## Ni2PtAl3 in P3m1, +0.5% biaxial strain in the (10-10) plane
HSE results
D(E) averaged from about 0.2 eV below to about 0.2 eV above EF: 0.336 states/eV per atom
strain-induced change in total energy: 0.245 meV atom⁻¹
half-trace of the in-plane stress tensor (compression negative): 0.995 GPa